Computed values

Within r²SCAN+rVV10, Ga$_3$AlNSb$_3$ (Pmm2) is found to have a near-Fermi-level density of states (DOS, window half-width ≈ 0.2 eV) of 0.119 states/eV per atom.